First-principles data

We ran HSE on a C–C defect pair (C_O–C_O) in ferroelectric orthorhombic hafnia (charge -1, spin 1/2, on the O site with 4 Hf at a mean 2.18 Å and the O site with 4 Hf at a mean 2.18 Å, about C1 symmetry, nucleus: Hf with 5 O at 2.07 to 2.22 Å and 2 C at 2.14 to 2.18 Å, 2.18 Å from the atom with the most spin) (remark: the electron may be partly the host's own) and found that its atomic spin population (Voronoi partitioning) is -0.009 electrons, its p contribution to the site's PAW-sphere spin magnetisation is -0.001 electrons and its atomic d spin population ρd (PAW sphere) is -0.010 electrons.